When the band of the bend of OH bonded to Hf and Si (one mode per cell) at the reacting site after the step Hf-O-H* + SiCl4 → Hf-O-SiCl3* + HCl (earlier: HfCl4 binds at O-H and loses Cl as HCl, then H2O replaces the grafted group's Cl with OH, releasing HCl (three times)) on α-cristobalite SiO2(101) slab bearing 4.9 single silanols (≡Si-OH) per square nanometer of surface (cell area 1.6 nm²) is calculated with DFT (PBEsol) (remark: such values missed their lab check in r2SCAN+rVV10; the product may have lower forms), the band position (harmonic approximation) is 958 1/cm.

When the band of the rock of CH3 bonded to Si (mixed with the antisymmetric Si-C stretch of CH3 bonded to Si; the 3rd highest in wavenumber of 3 such; 3 modes per cell) at the reacting site after the step Si-H* + SiMe3(NMe2) → Si-SiMe3* + HNMe2 on dimerized Si(100) slab (2×1 reconstruction, one terminal H per dimer atom) (cell area 1.2 nm²) is calculated with rev-vdW-DF2 (remark: the product may have lower forms), the ω_harm (intensity-weighted mean) is 675 1/cm.

We ran rev-vdW-DF2 on the band of the antisymmetric Ru-O stretch of O bonded to three Ru (8 modes per cell) on Ru(0001), with a quarter layer of O in hcp hollows (2×2) (1.0 nm² cell) (remark: such values missed their lab check in r2SCAN+rVV10) and found that its ω_harm (intensity-weighted mean) is 404 1/cm.

When the band of the N-C stretch of CH3 bonded to N (mixed with the C-C stretch of CH3 bonded to C; skeletal bend at Hf bonded to three N and O; the lower in wavenumber of 2 such; one mode per cell) at the reacting site after the step O-H* + Hf(NEtMe)4 → O-Hf(NEtMe)3* + HNEtMe on (OH + H)/Ge(100)-(2×1) with one pair on every dimer and all pairs oriented alike along the row (cell area 1.3 nm²) is calculated with DFT (PBEsol) (remark: the product may have lower forms), the band position (harmonic approximation) is 1018 1/cm.